## LiMnO4Rh (space group P3121, trigonal)
r2SCAN+U results
remark: the magnetic order is undecided
largest site-resolved magnetic moment: 2.72 μB
μ_0M_s: 0.32 T
energy gain of the FM state over the most stable alternative spin configuration: -1 meV per magnetic atom

## CFe2Si2Tb2 (space group C2/m, monoclinic)
DFT-r2SCAN results
remark: 4f moments left out
largest site-resolved magnetic moment: 1.49 μB
μ_0M_s: 0.00 T
magnitude of the spin polarisation P at the Fermi energy: 0.00 %
energy gain of the FM state over the most stable alternative spin configuration: -47 meV per magnetic atom